Calculations on the ligand transfer F* + SiCl2(CH3)2 → Cl* + SiFCl(CH3)2, which hands Cl to a top Ga atom (originally bonded to 5 F) on fivefold site of GaF3(01-12) (2.01 nm² slab cell) with r²SCAN+rVV10 yield an interatomic Cl-Ga distance in the activated complex (bond made by the reaction) of 2.36 angstrom, an interatomic Si-F distance in the activated complex (bond made by the reaction) of 2.26 angstrom, an interatomic Si-Cl distance in the activated complex (bond cleaved by the reaction) of 2.29 angstrom and a lower bound on the imaginary frequency of the transition state of 83 cm^-1. Calculations on the reaction HfCl3* → HfCl2* + Cl* (further dissociation; following HfCl4 → HfCl3* + Cl*; the grafted Hf is bonded to three O of the surface) on bare surface of amorphous InGaZnO4 (A_cell = 1.16 nm²) with r²SCAN+rVV10 (remark: one patch of a glass that a learned potential made; other bonds change too) yield a saddle-point distance R(Cl···Ga) of the bond formed in the reaction of 2.62 angstrom and a saddle-point distance R(Hf···Cl) of the bond broken in the reaction of 3.31 angstrom.